{"compound": "PtAgRu6", "space_group": "#123", "method": "hybrid DFT (HSE06)", "calculated E_gap [eV]": 0.00}
{"compound": "TiCo4Ni3", "space_group": "I4/mmm", "system": "at 9 GPa", "method": "PBEsol+DMFT", "calculated E_gap [eV]": 0.00}
{"compound": "C4H4GaI3N2", "space_group": "#2", "system": "under 6 GPa", "method": "SCAN0", "calculated E_gap [eV]": 3.77}
{"compound": "TiP-type HfAs", "system": "(0001) in-plane biaxial strain of +2%", "method": "DFT (r2SCAN)", "calculated E_gap [eV]": 0.00}